monoclinic HfO2, interstitial Ta, spin state with total moment 0 μB for defect charge +3 and 1 μB for defect charge +2 by HISS (remark: the spin is unsure; a lower electronic state was found; the host also self-traps holes; such values missed their lab check) → vertical transition energy for radiative hole capture, initial charge state +2 3.01 eV, vertical photoionization energy for hole emission from charge state +3 5.04 eV
C in Fd-3m, Mo on C's site, net spin 1 μB at charge +1 and 2 μB at charge 0 by r2SCAN (remark: such energies were too low in their lab check) → E_em^vert (e⁻ capture, initial q = +1) 3.94 eV, vertical defect-to-conduction-band transition energy, initial charge 0 4.14 eV, vertical transition energy for radiative hole capture, initial charge state 0 0.22 eV, vertical photoionization energy for hole emission from charge state +1 0.42 eV
β-Si3N4, interstitial C, spin state with total moment 0 μB for defect charge +4 and 1 μB for defect charge +3 by r2SCAN (remark: a lower electronic state was found; an unsure charge correction; one charge would lose its carrier to a band; such energies were too low in their lab check) → E_em^vert (e⁻ capture, initial q = +4) 4.33 eV, vertical photoionization energy for hole emission from charge state +4 0.65 eV
zinc-blende SiGe, Ta replacing Si, ordered alloy, total magnetic moment 1 μB for q = 0 and 2 μB for q = -1 by HISS (remark: such values missed their lab check) → E_em^vert (e⁻ capture, initial q = 0) 0.50 eV, vertical defect-to-conduction-band transition energy, initial charge -1 0.56 eV, vertical transition energy for radiative hole capture, initial charge state -1 0.79 eV, vertical photoionization energy for hole emission from charge state 0 0.86 eV